Calculated properties

the reaction in which HF2⁻ cleaves the Si–O bond of the borosilicate glass model fragment SiF3-OB(OH)2 in an aqueous medium (3 further explicit waters, etchant at 1 mol/L, an alternative to the lowest path found, associative path) was studied in ωB97M-V/C-PCM//B3LYP-D4 (remark: this method missed its lab check; rough, as a constrained structure stands in for a saddle), where its Gibbs free energy barrier at 25 °C (largest rise from the reactants or any preceding minimum) equals 19.3 kJ/mol.

The etch step CH3F(g) → CH3 (on 1 N) + F (on 1 Al) (CH3F breaking its C-F bond) on clean (10-10) facet of AlN (0.93 nm² cell) was studied in transition-state theory on HSE06-D3(BJ)//r2SCAN+rVV10 (remark: not checked against measurements), where its log₁₀ of the barrier-crossing rate (s⁻¹ per free site) from the gas phase at 250 °C and 1 Torr equals 0.4, its log₁₀ of the barrier-crossing rate (s⁻¹ per free site) from the gas phase at 600 °C and 1 Torr equals 1.5, its log10(k/s⁻¹) for barrier crossing from the adsorbed state at 25 °C equals -5.3, its log10(k/s⁻¹) for barrier crossing from the adsorbed state at 250 °C equals 2.4 and its log10(k/s⁻¹) for barrier crossing from the adsorbed state at 600 °C equals 6.5.

One HCl molecule in hydrogenated amorphous silicon, with 10% H (modelled as H12Si108) (at one cell's lowest site, centred 2.38 Å from the nearest atom of the undisturbed glass, closest contact H to Si 2.23 Å) was studied in PBE0-D3(BJ) on r2SCAN+rVV10 geometries (remark: not checked against measurements; a learned potential made the glass; for the intact gas, which may also react with the glass), where its incorporation energy relative to the isolated gas species (negative if bound) equals -0.25 eV.

The reaction O-H* + Hf(MeCp)2Me(OMe) → O-Hf(MeCp)2(OMe)* + CH4 (Hf(MeCp)2Me(OMe) = methoxo(methyl)bis(methylcyclopentadienyl)hafnium) on OH-terminated amorphous SiO2 (4.1 OH nm⁻²) (1.45 nm² cell) was studied in ωB97M-V//r2SCAN+rVV10 (remark: not checked against measurements; one patch of a glass that a learned potential made; the reference surface relaxed to a lower form; the slab has a lower form), where its reaction energy from the separated reactants to the separated products equals -2.95 eV.

Within HSE06, substitutional Mo on the Hf site in freestanding 1T-HfS2 monolayer (remark: such sites, shapes and spins missed their lab check) is found to have a total magnetic moment (spin only) in charge state 0 of 2 μ_B, a nearest-neighbour Mo–S distance in charge state 0 of 2.46 Å, a Bader charge of the Mo atom in charge state 0 of 1.62 e, a total magnetic moment (spin only) in charge state -1 of 3 μ_B, a nearest-neighbour Mo–S distance in charge state -1 of 2.53 Å and a Bader charge of the Mo atom in charge state -1 of 1.42 e.

A Zn atom (bonded to 4 O at 1.91 to 2.00 Å) (the lower in coupling of 2 such) in amorphous oxide with a metal composition of In:Ga:Zn = 3:1:2 (defect-free, quenched sample 1) was studied in r2SCAN with semicore states (remark: such values missed their lab check; a learned potential made the glass), where its ⁶⁷Zn quadrupole coupling C_Q (eQV_zz/h) equals 14.3 MHz.

bare Ru(0001) following sulfur adsorption, 11.9 × 10¹⁴ cm⁻² S added (0.76 nm² cell) was studied in r2SCAN+rVV10 (remark: a rebuilt layer, which a real surface needn't reach), where its back bonds broken per computational cell equals 9.

Within HSE06 ΔSCF on r2SCAN geometries, the nearest metal to an H on metal at an O vacancy holding one H (charge +1) in amorphous-phase InGaZnO4 (remark: not checked against measurements; a learned potential made the glass; some sites aren't minima in HSE06; some sites include a lasting rearrangement of the glass) is found to have a 1-standard-deviation spread of the In 3d XPS chemical shift over the 9 sites at which that atom is indium of 0.28 eV and a 1-standard-deviation spread of the Zn 2p XPS chemical shift over the 17 sites at which that atom is zinc of 0.37 eV.